Calculated properties

[HSE06] CuNaS in P4/nmm: calculated direct gap Eg,dir = 1.663 eV